Computed values

Compound; System; Theory; Remark; Result
amorphous In-Ga-Zn oxide (In:Ga:Zn = 5:1:3); In atom (bonded to 6 O at 2.10 to 2.31 Å), defect-free, quenched sample 2; LAK on r2SCAN geometries; "such values missed their lab check, which had only other elements; a learned potential made the glass"; C_Q(¹¹⁵In) -98 MHz
clean W(110) surface; "reaction HfCp(NMe2)3 → Hf(C5H5)(NMe2)2* + NMe2* (HfCp(NMe2)3 = (cyclopentadienyl)tris(dimethylamido)hafnium) at a full inhibitor layer of pyridine (bound by pyridine → C5H4N* + ½ H2; 4.7 per nm²), cell footprint 1.48 nm²"; r2SCAN+rVV10; "not checked against measurements; from a constrained structure, not a true saddle"; "apparent activation energy relative to the separated reactants 4.73 eV; transition-state energy relative to the adsorbed state 5.44 eV; inhibitor-induced shift in transition-state energy (inhibited minus uninhibited surface, each at its best site) 7.70 eV"
cubic Y2O3; yttrium-site silicon (SiY), Wyckoff 24d, CN = 6 (O), d_avg = 2.28 Å; DD-RSH-CAM; this charge state isn't settled; "closest silicon–oxygen distance, charge state +1 1.67 angstrom; displacement of Si from the lattice site in charge state +1 0.36 angstrom; closest silicon–oxygen distance, charge state 0 1.64 angstrom; displacement of Si from the lattice site in charge state 0 0.40 angstrom; closest silicon–oxygen distance, charge state -2 1.69 angstrom; displacement of Si from the lattice site in charge state -2 1.12 angstrom"
third transition state in the aqueous cleavage of the Si-N bond of Si(OH)3-NHSiH3 (a cluster model of silicon nitride) by F⁻; "3 further explicit waters, etchant at 1 mol/L, associative path; at this point: H transfer"; ωB97M-V/SMD//B3LYP-D4; -; "bond order (Wiberg) of the Si–N linkage to the departing fragment 0.35; central Si atomic charge (IAO) 1.87 e; leaving N atom charge (IAO) -0.94 e"
O(2×1)/Mo(110) with threefold-hollow adsorption at θ_O = 0.5; "surface Mo atom (bonded to 2 O and 10 Mo, and to Br of the adsorbate; 1.2 Å below the adsorbate-free surface's top heavy atom; one of 2 alike) beside intact adsorbed HfBr4, at a coverage of 0.89/nm²"; r2SCAN on r2SCAN+rVV10 geometries; partly dissociated, with a bond stretched by over 18%; "net Bader charge of the molybdenum atom in the ground state 0.50 e; Q_Bader of Mo (final state, incl. core-hole charge) 0.05 e"
Si(100)(2×1)-F, one F atop each dimer atom; "etch step F2(g) → F (on a further Si and a further Si) + F (on its neighbour Si), with the surface's Si-Si parted (the first reaction of F2 near the Ge-Si dimer bond of (*Si)2(*SiF)GeF; Ge in place of the reacting Si atom), simulation cell with a 1.18 nm² cross-section parallel to the surface"; rev-vdW-DF2//r2SCAN+rVV10; not checked against measurements; "adsorption energy before reaction (negative if bound) -0.13 eV; reaction energy with the separated reactants as the zero of energy -5.64 eV"
low-density amorphous InGaZnO4 (4.75 g/cm³); "Ga atom (bonded to 4 O; 3.26 Å from the defect) at interstitial H (charge -1; as H on metal; nearest metals Zn at 1.7 Å, In at 2.1 Å, Zn at 2.9 Å, In at 2.9 Å and Ga at 3.3 Å)"; HSE06 on r2SCAN geometries; "such values missed their lab check; a learned potential made the glass; usually not the lowest form at this charge"; ⁷¹Ga quadrupolar coupling constant C_Q -8.1 MHz
Ti(0001) with 0.8 I per nm² on its terrace; etch step *TiI2 + *I → TiI3(g) (the Ti is an adatom, and takes I from the terrace), 1.19 nm² cell; r2SCAN+rVV10; "not checked against measurements; a higher saddle may lie on the way; r2SCAN+rVV10's magnetism here may be an artefact; the open-shell product is less sure"; effective barrier including desorption, defined as the largest rise from any state to a later state 5.78 eV